{"formula": "YMg4Cu2", "sg": "Cmmm", "xc": "r2SCAN", "imaginary dielectric function ε2 (interband only) at 0.5 eV": 87, "imaginary dielectric function ε2 (interband only) at 0.75 eV": 35, "imaginary dielectric function ε2 (interband only) at 1 eV": 19, "imaginary dielectric function ε2 (interband only) at 1.25 eV": 19, "imaginary dielectric function ε2 (interband only) at 1.5 eV": 15, "imaginary dielectric function ε2 (interband only) at 2 eV": 13}